| Formula | Space group | Case | Functional | Nearest-neighbour distance d_NN of Ni (neighbour: N), charge 0 [Å] | Δr(Ni) from the lattice site, q = 0 [Å] | Nearest-neighbour distance d_NN of Ni (neighbour: N), charge -1 [Å] | Δr(Ni) from the lattice site, q = -1 [Å] | Nearest-neighbour distance d_NN of Ni (neighbour: N), charge -2 [Å] | Δr(Ni) from the lattice site, q = -2 [Å] |
|---|---|---|---|---|---|---|---|---|---|
| Al7 B1 N8 | Cm | nickel-on-boron substitution, chemically ordered alloy | HSE06 hybrid DFT | 1.94 | 0.07 | 2.03 | 0.12 | 2.06 | 0.27 |